- Al3Ru4Ge (Pmmm): HSE06 hybrid DFT bulk modulus B 234 GPa
- InGaNBi (Pmn21): PET-OMat-S (machine-learned potential) (remark: without LO-TO splitting) highest-frequency Γ mode without LO–TO splitting 509 cm⁻¹
- Al2Cu2SeSTe2 (C2), under uniaxial strain of +3% in the [010] direction: mBJ calculated lowest direct band-gap energy E_dir 1.445 eV
- KN3 (R-3m): DD-PBE0 calculated lowest direct band-gap energy E_dir 8.072 eV
- TlCs4Cl5 (I4), uniaxial strain ∥ [100]: +2.4%, transverse dimensions constant: r2SCAN meta-GGA (remark: without LO-TO splitting) highest-frequency Γ mode without LO–TO splitting 122 cm⁻¹
- La4Ag3Zn (P4/mmm), at 4 GPa: HSE06 hybrid DFT cell volume per atom 26.1 Å3/atom
- SrHfF6 (Fm-3m), started as R-3: HSE06+BSE E_b (lowest direct exciton) 3.414 eV, energy of the lowest optically active exciton 6.568 eV, refractive index at λ = 589 nm from the Bethe–Salpeter equation 1.442
- HfCdN2 (R-3m), biaxially strained by -0.8% in the (0001) plane: DFT-LDA cell volume per atom 12.0 Å3/atom
- CuAgB2S4 (I-4): r2SCAN meta-GGA calculated lowest direct band-gap energy E_dir 2.254 eV
- HfS (P63/mmc): PET-OMat-S (machine-learned potential) cell volume per atom 16.9 Å3/atom
- MnCr2Zr (F-43m): BEEF-vdW stiffness matrix element C44 40.45 GPa, Poisson's ratio (Voigt–Reuss–Hill average) 0.346, longitudinal acoustic velocity (polycrystalline average) 6.012 km/s, polycrystalline shear wave velocity 2.918 km/s, Θ_D (elastic) 407.8 K
- ZnBeS2 (R3m), biaxially strained by +1.6% in the (0001) plane: PBEsol on HSE06 bands with spin–orbit coupling (remark: doubtful) mean mobility of electrons over crystal directions at 300 K 140.9 cm²/Vs, average in-plane electron mobility at 300 K (strain plane) 136.5 cm²/Vs, electron mobility μ_e normal to the strain plane at 300 K 149.8 cm²/Vs, Tr(μ_h)/3 at T = 300 K 55.34 cm²/Vs, mean mobility of holes parallel to the strained plane at 300 K 68.14 cm²/Vs, μ_h,⊥ (⊥ to strained plane, T = 300 K) 29.75 cm²/Vs